{"formula": "K2AuTlO", "sg": "P2_1/m, #11", "xc": "r2SCAN+rVV10", "distance to the next valence band [eV]": 1.13}
{"formula": "K2PaSbO6", "sg": "P4/mmm", "xc": "r2SCAN", "distance to the next valence band [eV]": 0.00}
{"formula": "Li2IrAgH6", "sg": "P-3m1, #164", "xc": "r2SCAN", "distance to the next valence band [eV]": 0.00}
{"formula": "NaCd(BF4)F2", "sg": "C2, #5", "xc": "r2SCAN", "distance to the next valence band [eV]": 0.66}